L12 TiPd3 in Pm-3m, cubic, substitutional Co on the Pd site (Co_Pd), site fraction 1/24 by HSE06 (remark: doubtful) -> DOS within ~0.4 eV of EF 0.135 states/eV per atom
In3Au3PdSn2 in P3m1, trigonal, neutral vacancy on the In sublattice (V_In) (4-fold site), supercell size: 36 atoms by HSE06 -> DOS within ~0.4 eV of EF 0.321 states/eV per atom